When FeCoSi2 [C2/m] is calculated with GGA-PBEsol, the magnetization M is 0.23 Bohr magnetons per atom.

We ran r2SCAN meta-GGA on FeCo3B2 [Fmm2] and found that its magnetization M is 1.10 Bohr magnetons per atom.

We ran r2SCAN meta-GGA on Cr2FeIr9 [P-3m1] (remark: doubtful: two programs disagree under PBEsol) and found that its magnetization M is 0.51 Bohr magnetons per atom.

We ran LDA+U on Mg3Mn2HgS6 [P3m1] (remark: not the ground state) and found that its magnetization M is 0.83 Bohr magnetons per atom.

We ran GGA-PBEsol on LiNiBr4 [I-4] (remark: not the ground state) and found that its magnetization M is 0.50 Bohr magnetons per atom.

We ran HSE06 hybrid DFT on Cd2MnCl6 [P-31m] and found that its magnetization M is 0.56 Bohr magnetons per atom.

When FeCo2Mg4 [I4/mmm] (on the lattice of FeCo2Al4) is calculated with PBEsol+SOC, the magnetization M is 0.33 Bohr magnetons per atom.

When InVO2 [R-3m] is calculated with optB88-vdW+U, the magnetization M is 0.50 Bohr magnetons per atom.

We ran vdW-DF-C09 on Li2CdTi6C3 [Cm] and found that its magnetization M is 0.06 Bohr magnetons per atom.

We ran mBEEF on Ta5Fe [P4/mmm] ((100) in-plane biaxial strain of +2.4%, no out-of-plane cell relaxation) and found that its magnetization M is 0.10 Bohr magnetons per atom.

When Sr2LaFeRu2O9 [P-3m1] is calculated with GGA-PBEsol, the magnetization M is 0.60 Bohr magnetons per atom.

We ran GGA-PBEsol on wolframite NiWO4 ((001) plane strained biaxially by +2%) (remark: not the ground state) and found that its magnetization M is 0.33 Bohr magnetons per atom.

We ran r2SCAN meta-GGA on TaMo2CrO6 [R3] (remark: doubtful) and found that its magnetization M is 0.10 Bohr magnetons per atom.

When Co2NiAl [P4/mmm] is calculated with HSE06 hybrid DFT, the magnetization M is 0.87 Bohr magnetons per atom.

When MoN2F4 [P-1] is calculated with LDA+SOC, the magnetization M is 0.28 Bohr magnetons per atom.

When BaMnGe [P4/nmm] ((100) plane strained biaxially by -2%) is calculated with DFT-LDA, the magnetization M is 1.05 Bohr magnetons per atom.

When Fe5Ge [P-3m1] is calculated with DFT-LDA, the magnetization M is 1.52 Bohr magnetons per atom.

When ScVSi [P4/nmm] is calculated with r2SCAN meta-GGA, the magnetization M is 0.20 Bohr magnetons per atom.

We ran AM05+SOC on LaFe2Al [R-3m] and found that its magnetization M is 0.82 Bohr magnetons per atom.

We ran GGA-PBEsol on Ca2Rh3Li [R-3m] and found that its magnetization M is 0.12 Bohr magnetons per atom.

When V3S5Se [P3m1] is calculated with rVV10+SOC, the magnetization M is 0.28 Bohr magnetons per atom.

We ran r2SCAN meta-GGA on RbFeSe2 [C2/c] ((010) in-plane biaxial strain of +1.6%, no out-of-plane cell relaxation) and found that its magnetization M is 0.00 Bohr magnetons per atom.

When Ir2MnAl [P4/mmm] is calculated with PBEsol+SOC, the magnetization M is 1.04 Bohr magnetons per atom.

As measured, Ni3Al (Pm-3m) has a saturation moment per atom of 0.0575 μB (L12). When L12 Ni3Al is calculated with DFT-LDA (remark: doubtful: the smearing may have much effect on the result), the magnetization M is 0.00 Bohr magnetons per atom.